First-principles data

Crystal; Case; Method; Remark; Result
a-SiO2 (4.1 OH/nm²); "C atom (in C7H8OSi; bonded to 3 H and O) of the adsorbed product of the step O-H* + O-SiPh(OMe)2* → (O)2SiPh(OMe)* + MeOH (earlier: SiPh(OMe)3 binds at O-H and loses OMe as MeOH), adsorbed at a surface density of 0.69 × 10¹⁴ per cm²"; PBEsol ΔSCF on r2SCAN+rVV10 geometries; "its lab check passed, but had no case like this; one small patch, and a learned potential made the glass; the surface is metastable, as it has a lower form; the product may have lower forms"; core-level C 1s binding energy (from the vacuum level of the adsorbate-free surface, calibrated to one measured line) 292.21 eV
(2×2)-O/Ru(0001) (0.25 ML, hcp hollow); C atom (bonded to 2 O and C) of intact adsorbed CF3COOH, adsorbed at a surface density of 0.99 × 10¹⁴ per cm²; RPBE ΔSCF on r2SCAN+rVV10 geometries; its lab check passed, but had no case like this; core-level C 1s binding energy (from the Fermi level, calibrated to one measured line) 287.44 eV
clean (110) surface of molybdenum; "C atom (bonded to 3 F and C; C-F 1.34 to 1.36 Å, C-C 1.51 Å) of intact adsorbed hexafluoroacetylacetone (enol), adsorbed at a surface density of 0.89 × 10¹⁴ per cm²"; RPBE ΔSCF on r2SCAN+rVV10 geometries; its lab check passed, but had no case like this; core-level C 1s binding energy (from the Fermi level, calibrated to one measured line) 291.31 eV
a-Al2O3 (7.2 OH/nm²); "C atom (in C12H31N4W; bonded to N and 3 C; one of 2 alike) of reacted W(NtBu)2(NMe2)2 (turned into C12H31N4W (with H from the slab, on O)), adsorbed at a surface density of 0.45 × 10¹⁴ per cm²"; r2SCAN ΔSCF on r2SCAN+rVV10 geometries; "its lab check passed, but had no case like this; one small patch, and a learned potential made the glass; the surface is metastable, as it has a lower form; other products may be lower"; core-level C 1s binding energy (from the vacuum level of the adsorbate-free surface, calibrated to one measured line) 291.37 eV
OH-terminated m-HfO2(-111) (terminal OH: 2.3 nm⁻², bridging OH: 2.3 nm⁻²); "C atom (in C9H21HfO3; bonded to 3 H and C; one of 6 alike) of the adsorbed product of the step O-H* + Hf(OiPr)4 → O-Hf(OiPr)3* + iPrOH, adsorbed at a surface density of 0.76 × 10¹⁴ per cm²"; PBEsol ΔSCF on r2SCAN+rVV10 geometries; "its lab check passed, but had no case like this; the product may have lower forms"; core-level C 1s binding energy (from the vacuum level of the adsorbate-free surface, calibrated to one measured line) 289.88 eV